Calculated properties

r2SCAN+rVV10//rev-vdW-DF2 gives CH2CHCH* → CHCHCH* + H*, Al/Cu-terminated θ-CuAl2(101) (remark: not checked against measurements; the surface itself rearranges) a surface reaction energy ΔE, each adsorbate in its own cell of 0.22 eV.
optB88-vdW//rev-vdW-DF2 predicts that the reaction HN(CH3)2* → N(CH3)2* + H* on Al-terminated γ-TiAl(110) precovered with 8.8 C per nm² (simulation cell of 1.37 nm² in the surface plane) (remark: not checked against measurements; the surface itself rearranges; the layer rearranges into a lower form than its reference; an adsorbed state may be short-lived; the layer has a lower arrangement that the search missed; may include a further rebuilding of the surface; the layer is metastable) has a surface reaction energy ΔE, each adsorbate in its own cell of -1.07 eV.
RPBE//rev-vdW-DF2 predicts that the reaction SiH3Cl* → SiH3* + Cl* on Si-terminated tetragonal MoSi2(112) precovered with 3.6 (Cp) per nm² (simulation cell of 1.65 nm² in the surface plane) (remark: not checked against measurements; the layer rearranges into a higher form than its reference, and a lower one may exist; the search may have missed a lower arrangement of the layer) has a surface reaction energy ΔE, each adsorbate in its own cell of 0.35 eV.
rev-vdW-DF2//r2SCAN+rVV10 predicts that the etch step (*Si)2(*SiH)SiF + HF(g) + H2O(g) → (*Si)(*SiH)SiF2 + *SiH + H2O(g) (HF breaking the Si-Si back bond, with H2O as the proton's relay; doped with As; As in place of a subsurface Si, two bonds from the site) on hydrogen-passivated Si(100)-2×1 surface with one hydrogen atom on each dimer atom (periodic slab with a lateral area of 1.18 nm²) (remark: not checked against measurements; a state is metallic, and so sensitive to the k-mesh; for very heavy doping, and the dopant's effect is uncertain by about 0.1 eV) has an E(separated products) − E(separated reactants) of -0.63 eV, an energy of reaction from infinitely separated reactants to surface-bound products prior to desorption of -1.01 eV and a desorption energy of the gas-phase product of 0.38 eV.